Simulation summary

Q: What does SCAN+rVV10 give for ordered PuSe0.25S0.75 (Pm-3m) (biaxial ε_∥ = +2.4%, (001) plane)?
A: The near-Fermi-level density of states (DOS, window half-width ≈ 0.2 eV) is 3.409 states/eV per atom, the near-E_F spin polarization is 94.43 % and the max. atomic spin moment m_s is 5.570 μB.

Task: estimate the DFT (r2SCAN) result for K2InGaTe4 (C2).
Answer: volume per atom 38.6 A^3/atom

Task: estimate the DFT (r2SCAN) result for Li2Al (Immm).
Answer: volume per atom 15.8 A^3/atom

Task: estimate the DFT (r2SCAN) result for Cd2LaNi (Cmcm) (under uniaxial strain of +1.5% in the [010] direction, other dimensions fixed).
Answer: average nearest-neighbor distance ⟨d_NN⟩ 2.736 Å, shortest bond length from Cd to its first coordination sphere 2.775 Å and distance from cadmium to the furthest atom in its first coordination sphere 3.408 Å